Simulation summary

Calculations on Cd$_{2}$Pb$_{4}$Se$_{3}$STe$_{2}$ in Cm with AM05 (remark: doubtful: it includes the strain energy of another functional's geometry) yield an energy of mixing from Pb2CdSe2Te and Pb2CdS2Te in the P3m1 structure of 4.207 meV/atom.